{"compound": "Ga₂In₂As₃N", "space_group": "Pm, No. 6", "method": "PET-MAD-S 1.6 (machine-learned potential)", "formation energy from the elements [eV/atom]": -0.26}
{"compound": "rock-salt silver chloride", "space_group": "Fm3̄m, No. 225", "system": "(110)-oriented surface, 9.6 Å film", "method": "PBEsol", "mean nearest-neighbour (NN) spacing [Å]": 2.657, "z_max − z_min of the slab's atomic positions [Å]": 7.747, "separation of the closest pair of atoms [Å]": 2.611}